Calculated properties

| formula | case | functional | remark | change in apparent activation energy relative to the clean surface, both measured from the gas phase [eV] |
|---|---|---|---|---|
| conversion of adsorbed CH3CH2I to adsorbed CH2CH2I plus adsorbed hydrogen on Ru(0001) covered beforehand by 0.6 p-cymene per nm² | 1.59 nm² cell, cymene: p-cymene | optB88-vdW//rev-vdW-DF2 | the same calculation in rev-vdW-DF2 missed its lab check on clean surfaces' barriers; the saddle is mainly another motion than the bond's breaking; a reactant or product has no intact minimum; the clean surface's cell may differ in width; the clean surface's value is doubtful; further bonds break past the saddle | 0.13 |
| cleavage of HCHO* into HCO* and H* on the (111) face of rhodium predosed with 2.5 Me-amd per square nanometre | 1.57 nm² cell, Me-amd: N,N'-dimethylacetamidinate | RPBE//rev-vdW-DF2 | the clean surface's cell may differ in width | 0.12 |